DFT results

formula & functional & remark & thermochemical threshold at 0 K [eV] \\
\hline
gas-phase ion-pair formation e⁻ + AlH(NMe2) → AlH⁺ + NMe2⁻ + e⁻ & B2GP-PLYP-D3(BJ)//ωB97X-D3(BJ) & not checked against measurements & 10.20 \\
neutral loss of OH on electron ionization of gaseous TiCl(OH)2 (products: TiCl(OH)⁺ + OH + 2 e⁻) & B2GP-PLYP-D3(BJ)//ωB97X-D3(BJ) & not checked against measurements & 12.46 \\
reaction TeH(NCO)(g) + e⁻ → Te(NCO)⁺(g) + H(g) + 2e⁻ & ωB97M-V//ωB97X-D3(BJ) & not checked against measurements & 11.28 \\
gas-phase ion-pair formation e⁻ + Hf(OMe)4(PH3) → Hf(OMe)3(PH3)⁺ + OCH3⁻ + e⁻ & r²SCAN-D4//ωB97X-D3(BJ) & not checked against measurements & 7.90 \\